HfZrC(1 0 0) slab (C2/m, No. 12) by r2SCAN → surface energy γ 1.72 J/m²
AgO<sub>2</sub>(1 2 0) slab (P4<sub>2</sub>/mnm, No. 136) by r2SCAN → surface energy γ 0.50 J/m²
ordered Cd<sub>0.25</sub>Zn<sub>0.75</sub>Se(1 2 0) slab (Pmn2<sub>1</sub>, No. 31) by r2SCAN+rVV10 → surface energy γ 0.49 J/m²
half-Heusler ZrNiSn(1 0 0) slab (F-43m, No. 216), without spin polarization by r2SCAN → surface energy γ 1.97 J/m²
Nd<sub>3</sub>Au<sub>3</sub>As<sub>4</sub>(2 1 1) slab (I-43d, No. 220) by r2SCAN (remark: may be polar) → surface energy γ 0.88 J/m²
GeClF(1 0 0) slab (Pnma, No. 62) by r2SCAN+D4 → surface energy γ 0.24 J/m²
Ba<sub>3</sub>Sn<sub>2</sub>SbO<sub>9</sub>(01-11) slab (P-3m1, No. 164) by r2SCAN → surface energy γ 0.87 J/m²
Ac<sub>2</sub>O<sub>3</sub>(4 0 3) slab (C2/m, No. 12) by r2SCAN → surface energy γ 0.85 J/m²
beta-BeO(1 0 0) slab by r2SCAN → surface energy γ 1.03 J/m²
TiNb<sub>2</sub>(11-21) slab (P-3m1, No. 164) by r2SCAN+rVV10 → surface energy γ 2.47 J/m²
La<sub>3</sub>Cu<sub>3</sub>P<sub>4</sub>(2 1 1) slab (I-43d, No. 220) by PBEsol (remark: may be polar) → surface energy γ 0.92 J/m²
Cs<sub>2</sub>SnTe<sub>4</sub>(1 0 1) slab (Pnma, No. 62) by r2SCAN+rVV10 → surface energy γ 0.24 J/m²
Li2Ba4SrGa2P4H2S2 (P21/c), (201) surface by r2SCAN → surface energy γ 0.38 J/m²
Zr<sub>6</sub>Ti<sub>2</sub>Re(2 0 -3) slab (C2/m, No. 12) by r2SCAN → surface energy γ 1.88 J/m²
ordered Nb<sub>3</sub>Sn<sub>0.25</sub>Ge<sub>0.75</sub>(2 1 1) slab (Fm-3, No. 202) by r2SCAN → surface energy γ 1.99 J/m²
NbV<sub>2</sub>(1 1 0) slab (Fd-3m, No. 227) by r2SCAN+rVV10 → surface energy γ 3.02 J/m²